First-principles data

a-SiO2 with an OH site density of 4.1 sites/nm², tricarbonyl(trimethylenemethane)ruthenium adsorbed on a full inhibitor layer of butyl(dimethylamino)dimethylsilane (bound by SiMe2(nBu)(NMe2) + H* → SiC6H15* + C2H7N; 2.1 per nm²), less one molecule per cell,, 1.45 nm² supercell
functional: optB88-vdW//r²SCAN+rVV10
remark: not checked against measurements; one patch of a glass that a learned potential made; the slab has a lower form
adsorption energy for molecular (undissociated) adsorption, negative if favourable: -0.88 eV

gas-phase reaction e + SnCl3Br → SnCl2Br + Cl⁺ + 2e
functional: B2GP-PLYP-D3(BJ)//ωB97X-D3(BJ)
remark: not checked against measurements
thermodynamic threshold energy at 0 K: 16.35 eV